With PBEsol on HSE06 geometries, we obtain for a Co-for-Hf substitution in m-hafnium oxide (spin-3/2 center with charge +2 and roughly C1 symmetry) (remark: a lower, rearranged state exists; the ground state is unsure; another electronic state than HSE06's) a total net spin on cobalt atoms of 1.11 electrons, a total net spin on hafnium atoms of -0.03 electrons and a total net spin on oxygen atoms of 1.92 electrons.